First-principles data

crystal  symmetry  system  method  surface energy [J/m2]
MnP-type tungsten monophosphide  Pnma  (001) surface, 12.5 Å film  DFT-PBEsol  2.47
TiNbO₄  Cmmm  (010) surface, 13.6 Å film  vdW-DF-C09  0.94
t-hafnium dioxide  -  (100) surface, 7.2 Å film  DFT-PBE  0.97
PdNiGe₂  Pmc2₁  (010) surface, 6.0 Å film  MACE-MPA-0 (machine-learned potential)  1.34